Calculated properties

Formula & System & Method & Distance between the central Si and the leaving N [angstrom] \\
\hline
sixth intermediate in the aqueous cleavage of the Si-N bond of Si(NH2)2(OH)-NHSiH3 (a cluster model of silicon nitride) by water (helped by H2PO4⁻) & 3 further explicit waters, etchant at 1 mol/L, associative path; at this point: adduct & B3LYP-D4/C-PCM & 1.745 \\